Computed values

Sr3VSi2O8 in P-3m1 by r2SCAN+U → C11 191 GPa, C12 63.9 GPa, C13 56.9 GPa, C33 260 GPa, C44 62.5 GPa, C14 -18.0 GPa
TlSrVO₄ in P2₁2₁2₁, No. 19 by DFT (r2SCAN) → C44 31.8 GPa, C55 30.4 GPa, C66 26.3 GPa